La6As3TeSe2 [P-1], neutral vacancy on the La sublattice (next to 3 As, 1 Se and 2 Te), 36-atom cell / r2SCAN / density of states within about 0.4 eV of the Fermi level 0.352 states/eV per atom
CuNi2Ti [Pmmn], Zr atom occupying a Ti lattice site, 1 in 8 / HISS / density of states within about 0.4 eV of the Fermi level 0.346 states/eV per atom
AuTi6As2 [P31m] / HSE12s / density of states within about 0.4 eV of the Fermi level 0.540 states/eV per atom
delafossite PdCoO2 [R-3m], Be substituting for Co, 1 in 7 / HISS / density of states within about 0.4 eV of the Fermi level 0.063 states/eV per atom
AlWO4 [Cmmm], Zr atom occupying a W lattice site, 1 in 4 / r2SCAN (remark: doubtful: the cells may differ in a second way, such as a distortion that only some of them made, so their differences needn't come from the stated change) / density of states within about 0.4 eV of the Fermi level 0.004 states/eV per atom
Ga6ScLa [P4/mmm] / SOGGA / density of states within about 0.4 eV of the Fermi level 0.446 states/eV per atom
Pt5Ag7 [Pm], neutral Pt-on-Ag antisite (site 3 of 7), 36-atom cell / r2SCAN / density of states within about 0.4 eV of the Fermi level 0.484 states/eV per atom
BaCu2Si [Pmmn], neutral Cu interstitial, 32-atom cell / HSE06 / density of states within about 0.4 eV of the Fermi level 0.296 states/eV per atom
Pd5Ba2B4 [C2/m], Al atom occupying a B lattice site (9-fold site), 1 in 12 / HSE06 / density of states within about 0.4 eV of the Fermi level 0.240 states/eV per atom
CsCl-type AlRu / LDA / density of states within about 0.4 eV of the Fermi level 0.764 states/eV per atom
In3AlN3As [Pm], neutral In-on-As antisite, 32-atom cell / r2SCAN / density of states within about 0.4 eV of the Fermi level 0.069 states/eV per atom
TaZr5Ge4 [P4/m], neutral interstitial Ge, 30-atom cell / r2SCAN / density of states within about 0.4 eV of the Fermi level 0.486 states/eV per atom
InZr4Ge [P4/mcc], Cd atom occupying an In lattice site, 12.5% Cd / HSE06 (remark: doubtful) / density of states within about 0.4 eV of the Fermi level 0.640 states/eV per atom
Cu2SrO3 [Cmmm], C atom occupying an O lattice site (6-fold site), 8.33% C / PBEsol / density of states within about 0.4 eV of the Fermi level 0.428 states/eV per atom
In3Pt12Fe [P4/mmm], neutral vacancy on the Pt sublattice (site 1 of 5), 32-atom cell / PBEsol / density of states within about 0.4 eV of the Fermi level 0.694 states/eV per atom / spin polarisation near the Fermi level 4.00 % / net spin moment of the cell 7.836 μB / largest spin moment on one atom 3.254 μB
ZnAu3 [R-3m], Pt atom occupying an Au lattice site (next to 9 Au and 3 Zn), 8.33% Pt / r2SCAN+SOC (remark: doubtful) / density of states within about 0.4 eV of the Fermi level 0.342 states/eV per atom
IrYO4 [P2_1/c], N atom occupying an O lattice site (site 1 of 4), 1 in 32 / HSE06 / density of states within about 0.4 eV of the Fermi level 0.185 states/eV per atom
Ti3Se4 [P6_3/m], Zr atom occupying a Ti lattice site, 1 in 12 / PBEsol (remark: doubtful: the average over energy may be far from the value at the Fermi level itself, and can even change the other way) / density of states within about 0.4 eV of the Fermi level 0.554 states/eV per atom
Al2Nb5TiC4 [P3m1], Zr atom occupying a Nb lattice site (site 2 of 5), 1 in 20 / PBEsol / density of states within about 0.4 eV of the Fermi level 0.331 states/eV per atom
Mg2Ca6N [Fm-3m] / LDA / density of states within about 0.4 eV of the Fermi level 0.826 states/eV per atom
Si4GeSn3 [Pmm2], Ga substituting for Si (site 3 of 3), 1 in 16 / HISS / density of states within about 0.4 eV of the Fermi level 0.151 states/eV per atom
Sc4PSe2S [P2/m], Te substituting for S, 1 in 4 / PBEsol / density of states within about 0.4 eV of the Fermi level 0.457 states/eV per atom
SrCaLaFe3O9 [P3m1] / BEEF-vdW / density of states within about 0.4 eV of the Fermi level 0.346 states/eV per atom / spin polarisation near the Fermi level -47.04 % / largest spin moment on one atom 2.868 μB
NiCu15 [P-6m2], neutral O interstitial, 48-atom cell / r2SCAN+rVV10 / density of states within about 0.4 eV of the Fermi level 0.337 states/eV per atom